Calculated properties

Q: What does HSE06 give for Ba2Zn2SnAs in P-6m2 (on the lattice of Ba2Au2SnAs)?
A: The density of states within about 0.2 eV of the Fermi level is 0.589 states/eV per atom.

Q: What does LDA (VWN) give for SrZn3Ag2 in P6/mmm (on the lattice of SrAu3Ag2)?
A: The density of states within about 0.2 eV of the Fermi level is 0.483 states/eV per atom.

Q: What does WC give for MnP-type NiGe (-1% biaxial strain in the (001) plane)?
A: The density of states within about 0.2 eV of the Fermi level is 0.344 states/eV per atom, the energy relative to the unstrained cell is 2.240 meV/atom and the mean in-plane stress, positive in tension is -2.379 GPa.

Q: What does r²SCAN give for CaYPd4In2 in P-6m2?
A: The density of states within about 0.2 eV of the Fermi level is 0.494 states/eV per atom.

Task: estimate the r²SCAN result for the Mo-Rh-Ni compound Mo₂RhNi in Pmmm.
Answer: density of states within about 0.2 eV of the Fermi level 0.739 states/eV per atom and mean Fermi velocity 3.758 10⁵ m/s

Task: estimate the MS-PBEl result for Zr3C2N in I4/mmm.
Answer: density of states within about 0.2 eV of the Fermi level 0.214 states/eV per atom

Q: What does PBEsol give for the platinum tin silicide Pt₅SnSi in P4/mmm?
A: The density of states within about 0.2 eV of the Fermi level is 0.153 states/eV per atom.

Task: estimate the PBEsol result for Pt3Ir3GeSi2 in P-62m.
Answer: density of states within about 0.2 eV of the Fermi level 0.641 states/eV per atom

Q: What does HSE12s give for the titanium arsenide TiAs in P6̄m2 (-1% biaxial strain in the (0001) plane)?
A: The density of states within about 0.2 eV of the Fermi level is 0.200 states/eV per atom, the spin polarisation near the Fermi level is 23.35 %, the largest spin moment on one atom is 0.723 μB, the energy relative to the unstrained cell is 2.237 meV/atom and the mean in-plane stress, positive in tension is -2.172 GPa.

Task: estimate the HISS result for A15-type V₃Ge.
Answer: density of states within about 0.2 eV of the Fermi level 0.729 states/eV per atom

Task: estimate the r²SCAN result for the Ta-Cu-Rh-Zn compound TaCuRhZn in I4̄m2.
Answer: density of states within about 0.2 eV of the Fermi level 0.947 states/eV per atom, mean Fermi velocity 1.856 10⁵ m/s, Drude plasma energy (along c) 2.901 eV and resistivity times mean free path, ρλ (along c) 15.35 10⁻¹⁶ Ω m²

Task: estimate the LDA result for the Sr-Hf-Pd-Al compound SrHfPd₂Al in I4̄m2.
Answer: density of states within about 0.2 eV of the Fermi level 0.933 states/eV per atom

Task: estimate the MS-PBEl result for the Zr-Hf-Ir compound Zr₂Hf₃Ir in R3̄m.
Answer: density of states within about 0.2 eV of the Fermi level 0.975 states/eV per atom

Q: What does OFR2 give for the copper silver tin antimonide Cu₂Ag₂SnSb in P4mm?
A: The density of states within about 0.2 eV of the Fermi level is 0.303 states/eV per atom.

Q: What does PBEsol give for the hafnium aluminum sulfide HfAlS in P4/nmm (on the lattice of HfGaS)?
A: The density of states within about 0.2 eV of the Fermi level is 0.336 states/eV per atom, the Drude plasma energy (mean over directions) is 4.525 eV, the Drude plasma energy (in the basal plane) is 5.405 eV, the Drude plasma energy (along c) is 1.735 eV, the resistivity times mean free path, ρλ (mean over directions) is 17.08 10⁻¹⁶ Ω m² and the resistivity times mean free path, ρλ (in the basal plane) is 12.69 10⁻¹⁶ Ω m².

Task: estimate the LDA result for MgVN2 in R-3m.
Answer: density of states within about 0.2 eV of the Fermi level 0.579 states/eV per atom and mean Fermi velocity 2.975 10⁵ m/s

Task: estimate the PBEsol result for MoSiC₂ in P3m1.
Answer: density of states within about 0.2 eV of the Fermi level 0.422 states/eV per atom, shear modulus (Hill average) 84.86 GPa, Young's modulus (Hill average) 226.7 GPa, elastic constant C11 344.0 GPa, elastic constant C12 157.9 GPa and elastic constant C13 152.0 GPa

Task: estimate the r2SCAN+rVV10 result for the Sc-Pd-Sn compound ScPdSn in F4̄3m (on the lattice of ScNiSn).
Answer: density of states within about 0.2 eV of the Fermi level 0.811 states/eV per atom, mean Fermi velocity 3.835 10⁵ m/s, Drude plasma energy (mean over directions) 4.625 eV and resistivity times mean free path, ρλ (mean over directions) 10.72 10⁻¹⁶ Ω m²

Task: estimate the rev-vdW-DF2 result for HfTiZnIn in P4mm (+1.2% biaxial strain in the (001) plane).
Answer: density of states within about 0.2 eV of the Fermi level 1.042 states/eV per atom, mean Fermi velocity 2.357 10⁵ m/s, energy relative to the unstrained cell 2.931 meV/atom and mean in-plane stress, positive in tension 1.272 GPa

Task: estimate the LDA result for the Mn-Pd-Pb compound MnPd₂Pb in Fm3̄m (+2.4% biaxial strain in the (001) plane, other dimensions held).
Answer: density of states within about 0.2 eV of the Fermi level 0.581 states/eV per atom, mean Fermi velocity 5.364 10⁵ m/s, spin polarisation near the Fermi level -5.31 % and largest spin moment on one atom 4.023 μB

Task: estimate the LDA result for the Mg-Ga-Pd compound MgGaPd₂ in Fm3̄m.
Answer: density of states within about 0.2 eV of the Fermi level 0.399 states/eV per atom and mean Fermi velocity 8.595 10⁵ m/s

Q: What does r²SCAN give for the niobium gallium carbide Nb₆Ga₂C in P4/mmm?
A: The density of states within about 0.2 eV of the Fermi level is 0.577 states/eV per atom.

Q: What does MS-B86bl give for MoSi2-type Ti2Pd in I4/mmm?
A: The density of states within about 0.2 eV of the Fermi level is 0.595 states/eV per atom and the mean Fermi velocity is 4.379 10⁵ m/s.

Q: What does optB88-vdW give for the Hf-Nb-Ru-Cu compound Hf₂NbRu₂Cu in P4mm?
A: The density of states within about 0.2 eV of the Fermi level is 0.441 states/eV per atom.